Calculated properties

[r2SCAN+U] Cs2VO(P2O7) (Pnma): energy above the convex hull = 0.0 meV/atom, ρ = 3.62 g/cm3
[r2SCAN shifted to the HSE06 gap] Fr5RbF6 (C2/m): zero-frequency electronic refractive index = 1.57, electronic part of the relative permittivity (ε_el) = 2.46, real refractive index (589 nm) = 1.58, zero-frequency electronic birefringence Δn(0) = 0.001, Δn at 589 nm = 0.001, V_d = 70